Computed values

We ran transition-state theory on rev-vdW-DF2//r²SCAN+rVV10 (no better than guessing on published processes) on the initial uptake of tricarbonyl(trimethylenemethane)ruthenium after the inhibitor HCOOH (100 Pa; a full layer wherever it stays) on bare TiN(100) versus amorphous SiO2 with 4.1 OH per nm² (precursor at 10 Pa) (remark: this method missed its lab check on sticking probabilities; first steps on ideal surfaces, not a film's selectivity; one patch of a glass that a learned potential made; the limits are for a further step that takes 1 s or no time; the reference surface relaxed to a lower form; the slab has a lower form; this approach missed its lab check on selectivity; uptake on SiO2 is rough; uptake on TiN(100) is rough) and found that its lower limit of log10 of the uptake rate on TiN(100) over that on SiO2 at 150 °C is -6.1, its lower limit of log10 of the uptake rate on TiN(100) over that on SiO2 at 250 °C is -4.7, its lower limit of log10 of the uptake rate on TiN(100) over that on SiO2 at 350 °C is -3.8, its log10 of the TiN(100)/SiO2 uptake rate ratio, upper limit, at 150 °C is 2.0, its log10 of the TiN(100)/SiO2 uptake rate ratio, upper limit, at 250 °C is 1.9 and its log10 of the TiN(100)/SiO2 uptake rate ratio, upper limit, at 350 °C is 1.8.